DFT results

cubic BaW4O12 in #229, point defect Sn_W, 1 in 8
functional: r2SCAN+SOC
density of electronic states g(E) within roughly 0.4 eV on either side of the Fermi level: 0.090 states/eV per atom

AgNCO in P21/m, Pd substituting for Ag, 1 in 8
functional: PBEsol0
computed E_LUMO − E_HOMO: 2.762 eV
net spin magnetisation per cell: 1 Bohr magnetons
highest spin magnetic moment among all atomic sites: 0.596 Bohr magnetons

monoclinic TlFeSe2(100) surface in #12, 10.3 Å film
functional: optB88-vdW
remark: not the ground state; doubtful
density of electronic states g(E) within roughly 0.2 eV on either side of the Fermi level: 0.761 states/eV per atom

orthorhombic Ba5In2Sn in #69, point defect Ga_Sn, 1 in 4
functional: r2SCAN
substitution energy E_sub: 1.40 eV